Calculated properties

According to r2SCAN, the (121) surface of Ni4Sn (Imma) has a work function φ of 4.72 eV.
According to r2SCAN, the trigonal PdTe₅(01-12) surface (P-3m1, no. 164) has a work function φ of 4.97 eV.
According to r2SCAN, the (010) surface of HfZr2Bi3 (Cmcm) has a work function φ of 4.35 eV.
According to r2SCAN, the orthorhombic dicobalt germanide(210) surface (Pnma, no. 62) has a work function φ of 4.72 eV.
According to r2SCAN, the tetragonal La₃Cu₂(105) surface (I4/mmm, no. 139) has a work function φ of 3.03 eV.
According to r2SCAN, the (001) surface of Ba5AlI4 (I4/m) has a work function φ of 2.01 eV.
At the r2SCAN level, the rhombohedral Pt₃ZnB(0001) surface (R-3m, no. 166) shows a work function φ of 5.18 eV.
According to r2SCAN, the (11-20) surface of Ni3Sn-type La3Al (P63/mmc) has a work function φ of 2.58 eV.
At the r2SCAN level, the tetragonal HfCuGeAs(110) surface (P4/nmm, no. 129) shows a work function φ of 4.27 eV.
According to PBEsol, the chromium aluminium carbide MAX phase(10-10) surface (P6₃/mmc, no. 194) (no spin) has a work function φ of 4.44 eV.
At the r2SCAN level, the tetragonal Th₃Si₂(110) surface (P4/mbm, no. 127) shows a work function φ of 2.96 eV.
According to r2SCAN, the tetragonal UNi₈(101) surface (I4/mmm, no. 139) (no spin) has a work function φ of 4.45 eV.
According to r2SCAN, the orthorhombic Mn₂FeGe₃(001) surface (Cmmm, no. 65) has a work function φ of 4.94 eV.
At the r2SCAN level, the monoclinic Hf₄ZrN₆(131) surface (C2/m, no. 12) shows a work function φ of 2.53 eV.
According to r2SCAN, the orthorhombic Cu₃Zn₂Al(010) surface (Cmmm, no. 65) has a work function φ of 4.86 eV.
According to r2SCAN, the orthorhombic TiWRe(021) surface (Cmcm, no. 63) has a work function φ of 3.59 eV.